Q: What does r2SCAN+rVV10 give for Sc_Bi in BiSbTe3 in P2/m (alloy with an ordered atomic arrangement)?
A: The Bader charge of the Sc atom (defect charge 0) is 1.68 e.